Calculated properties

Within HSE06, the (110) face of Fr2Te3 (#36) (20.8 Å thick layer) is found to have a mean NN distance of 3.216 angstrom, a separation of the film's two opposite outermost atomic planes of 20.51 angstrom and a shortest interatomic distance of 2.742 angstrom.